ordered RbNaCuSb0.5P0.5 (Pm)
functional: WC
remark: doubtful: it includes the strain energy of another functional's geometry
RbNaCuP–RbNaCuSb mixing energy (P21/m endmembers as reference): 2.355 meV atom⁻¹